Computed values

## Ru in P6$_3$/mmc, #194, (0001) cleavage through a layer of substitutional Ag on Ru sites, silver sheet concentration 3.95/nm², equivalent to 1 in every 4 primitive planar cells, neutral supercell, split at an interlayer distance of 2.13 Å
PBEsol on rescaled r2SCAN geometries results
remark: the same calculation in r2SCAN missed its lab check
relaxed ΔW$_{sep}$ per Ag atom (bulk-to-surface E$_{seg}$, negative if embrittling): -1.74 eV
change in relaxed work of separation ΔW$_{sep}$/W$_{sep}$,0 relative to the pure crystal: -18.1 %